EAM (force field) run on Co₉Cu [Amm2] finished: lowest optical phonon at the zone centre (negative if imaginary) = 130.5 cm⁻¹